Calculated properties

[r2SCAN meta-GGA] Ca2Au2AsSb in P3m1 (remark: doubtful: it includes the strain energy of another functional's geometry): energy of formation = -0.92 eV per atom
[HSE06 hybrid DFT] PdIn5 in P4/mmm, +0.75% [110] uniaxial strain: density of states within about 0.2 eV of the Fermi level = 0.357 states/eV per atom
[DFT-LDA] Ca2MgSO6 in Fm-3m: volume = 9.4 Å³ per atom
[r²SCAN+D3(BJ)] NbS2 in P-6m2, under 4 GPa: volume = 19.3 Å³ per atom
[r2SCAN meta-GGA] Na2SiSe3 in Cmc2_1, -1% isotropic strain within the (001) plane: hole mass (harmonic mean over directions) = 1.050 m_e, energy relative to the unstrained cell = 1.008 meV/atom, mean in-plane stress, positive in tension = -0.665 GPa
[MEAM (force field)] MnNi6 in C2/m: bulk modulus = 181 GPa
[DFT (PBEsol)] FeRhPdMn in I-4m2: density of states within about 0.2 eV of the Fermi level = 0.747 states/eV per atom, mean Fermi velocity = 3.092 10⁵ m/s, spin polarisation near the Fermi level = 34.79 %, largest spin moment on one atom = 3.311 μB
[r2SCAN meta-GGA] In3Ga4N3As4 in R3m: density of states within about 0.4 eV of the Fermi level = 0.090 states/eV per atom
[PET-OMAD-S (machine-learned potential)] PdAg2Cu3Sn6 in P3m1, +1% [0001] uniaxial strain: energy relative to the unstrained cell = 0.616 meV/atom, uniaxial stress, positive in tension = 0.948 GPa
[DFT (PBEsol)] Zr8Rh2FeNi in P42_12, -0.75% isotropic strain within the (001) plane: density of states within about 0.4 eV of the Fermi level = 1.195 states/eV per atom, energy relative to the unstrained cell = 1.308 meV/atom, mean in-plane stress, positive in tension = -1.727 GPa
[r2SCAN meta-GGA] ordered Cd0.25Hg0.75Te in Pmn2_1, -2.25% isotropic strain within the (001) plane: volume = 34.6 Å³ per atom
[MS0] Cs2ScI5 in P4/mmm (remark: doubtful): hole mass (harmonic mean over directions) = 1.002 m_e
[PET-OMat-S (machine-learned potential)] Tl2PdS2 in Cmc21: lowest optical phonon at the zone centre (negative if imaginary) = 10.78 cm⁻¹
[DFT (PBEsol)] Bi2GeO5 in Cmc2_1, -2% isotropic strain within the (100) plane: mean electron mass = 0.48 electron masses
[HSE06 hybrid DFT] MnFe2CoNi in Fmm2, +2% uniaxial deformation along [010], cell otherwise fixed: density of states within about 0.2 eV of the Fermi level = 0.360 states/eV per atom, spin polarisation near the Fermi level = -41.86 %, largest spin moment on one atom = 3.555 μB
[HSE06 hybrid DFT] Pb2CdSnTe4 in R3m: calculated smallest direct gap = 0.993 eV
[HSE06 hybrid DFT] TiNiGe4 in F222: energy of formation = -0.06 eV per atom
[DFT (PBEsol)] Na5HF4 in C2/m, +1% isotropic strain within the (010) plane: volume = 12.8 Å³ per atom
[r²SCAN-L] InAl3N3Sb in P3m1: density of states within about 0.2 eV of the Fermi level = 0.124 states/eV per atom
[DFT-LDA] InLaAu2Zn2 in C2/m: energy of formation = -0.48 eV per atom
[MACE-MPA-0 (machine-learned potential)] Hf2Zr3N4 in P-3m1, under 3 GPa: volume = 13.1 Å³ per atom
[DFT (PBEsol)] M'-LuTaO4 in P2/c, -2% isotropic strain within the (100) plane: mean electron mass = 1.82 electron masses
[r2SCAN meta-GGA] AgSc2AlO5 in P3m1: mean electron mass = 0.62 electron masses
[rev-vdW-DF2] Mg2Cd5ZnO8 in P4mm: calculated band gap = 0.00 eV